## NiPdGe (P4/nmm, no. 129)
isotropic Eliashberg theory in r2SCAN results
r2SCAN-based isotropic Migdal–Eliashberg critical temperature corrected for spin-orbit interaction where applicable: 0.0 K

## RhSnS (P21/c, no. 14)
optB88-vdW results
ΔHf: -0.6 eV per atom

## Pb2YSbO6 (C2/c, no. 15)
Boltzmann equation in r2SCAN results
off-diagonal share of the lattice thermal conductivity at 300 K from r2SCAN Boltzmann transport: 33.31 %
κL,max/κL,min at 300 K (r2SCAN, BTE): 1.20
lowest directional κL at 300 K (r2SCAN, phonon BTE): 1.31 W/mK
r2SCAN Boltzmann-equation mean phonon linewidth relative to frequency at 300 K: 5.24 %
lattice thermal conductivity (κxx + κyy + κzz)/3 at 300 K in r2SCAN: 1.43 W/mK

## CaTaO2N (calcium tantalum oxynitride) (Pmc21, no. 26)
Boltzmann equation in the hybrid HSE06 results
relative coherence contribution to the lattice thermal conductivity at 300 K (BTE, HSE06): 18.00 %
κL,max/κL,min at 300 K (HSE06, BTE): 1.27
κL along the lowest-κL direction (HSE06, 300 K): 3.19 W/mK
mean relative phonon linewidth at 300 K (BTE, HSE06): 2.70 %
direction-averaged lattice thermal conductivity κ_lat at 300 K from the HSE06 phonon BTE: 3.73 W/mK

## alpha-LiAlO2 (R-3m), temperature: 300, carriers: electrons, doping: 19
AMSET in r2SCAN results
μe (AMSET, 300 K): 128 cm2/V·s
AMSET thermopower at n = 10¹⁹ cm⁻³ and T = 300 K: -187 μV/K
(S²σ)_max (n-type, T = 300 K, AMSET): 4.6 μW/(cm K²)

## Hf2Mn3Ni (P63/mmc, no. 194), double counting: fixed, bands: r2scan, kelvin: 600, wavelength: 5000
r2SCAN+DMFT at 600 K with a fixed double counting results
paramagnetic gap from the DMFT optics calculation: 0.0 eV
DMFT-calculated reflectivity R at λ = 5000 nm: 84 %
α_DMFT(λ = 5000 nm): 28.9 per μm
conductivity spectral weight from 0 to 0.5 eV in DMFT, normalised to its band-theory value: 95 %
flat-surface solar absorptivity calculated by DMFT: 35.7 %
DMFT-calculated visible light transmission (VLT) through a 10 nm metal layer: 17 %

## WSe2 (tungsten diselenide) (R3m, no. 160)
a model fitted to full electron-phonon transport (PBEsol, on bands fitted to HSE06's, with spin-orbit coupling) results
highest direction-averaged electron power factor (PF), modelled by a fit to full matrix elements: 110 μW/(cm K²)

## BiSb3Te6 (R3m, no. 160), temperature: 300, bands: hse06, doping: 19
Boltzmann transport at a constant relaxation time (r2SCAN's bands fitted to HSE06's, with spin-orbit coupling) results
p-type Seebeck coefficient S (10¹⁹ cm⁻³, 300 K, CRTA): 229 μV/K
transport effective mass at a hole density of 10¹⁹ cm⁻³ and 300 K: 0.10 m₀
Nv*K* (p-type, 10¹⁹ cm⁻³, 300 K): 13.6
power factor S²σ at optimal hole doping at 300 K for a relaxation time of 10 fs: 19.6 μW/(cm K²)
best-axis power factor S²σ at optimal hole doping at 300 K for a relaxation time of 10 fs: 23.4 μW/(cm K²)
ratio of the maximum p-type power factor along the best axis to the worst-axis power factor at the same carrier concentration and 300 K: 1.9

## GaAlN2 (P3m1, no. 156)
strained cells' stresses (r2SCAN) results
longitudinal modulus used as AMSET input: 368 GPa

## Sc5Mo2C7 (Cmmm, no. 65)
r2SCAN with the coupling to phonons results
r2SCAN Sommerfeld coefficient: 6.89 mJ/(mol K²)

## BaSi4O9 (P321)
a photodiode's simulation (drift-diffusion, with HSE06's gap and AMSET on r2SCAN's bands) results
η × f_3dB: 0.00 GHz
QE at 193 nm: 0.00 %

## K2Mn3Br8 (R-3m)
r2SCAN+U+rVV10, at 300 K with vibrations results
V(300 K) from r2SCAN+U including phonons: 31.80 Å³ per atom

## Pd13Ge2 (023) (P-1, no. 2)
r2SCAN results
E_vac − EF: 5.0 eV

## Ca2ZnSi3 (Fmmm, no. 69)
r2SCAN results
net magnetic moment μ: 0.0 μB/atom

## Y2Te3 (Fddd), (010) surface
r2SCAN results
surface energy γ: 0.4 J/m^2

## AgScSeS (P3m1)
r2SCAN results
mass density: 4.89 g/cm^3
formation energy ΔEcp relative to the most competing phases: 32 meV/atom
cohesion energy: 4.44 eV per atom

## LiNbO3-type zinc metastannate
r2SCANh results
volume per atom: 11 Å³ per atom

## ZrSeBr (Pmmn, no. 59)
r2SCAN results
variation of reflectance R with polarisation at 633 nm: 20 points

## SbCl5 (antimony pentachloride) (P63/mmc, no. 194)
HSE06 results
computed band gap: 2.9 eV

## Nb3Te2 (I4/mmm)
r2SCAN+D4 results
modulus of rigidity: 30 GPa
E-modulus: 77 GPa

## Na3HgBi (R3m)
r2SCAN+rVV10 with the gap of HSE06, with independent particles results
thin-film extinction coefficient (k) at λ = 193 nm: 1.46
n_film(193 nm): 0.70
film thickness required to reach an optical density of 3 at 193 nm: 79 nm

## Nb3N2 (R-3c, no. 167)
Boltzmann equation in r2SCAN+rVV10 results
off-diagonal share of the lattice thermal conductivity at 300 K from r2SCAN Boltzmann transport: 0.17 %
r2SCAN Boltzmann-equation mean phonon linewidth relative to frequency at 300 K: 0.14 %

## beta-HfMo2O8 (C2/c)
r2SCAN, without spin-orbit coupling, over all directions results
conduction-band effective mass: 1.96 m₀

## Ti2Ta5 (I4/mmm, no. 139)
r2SCAN results
ΔHf: 0.0 eV per atom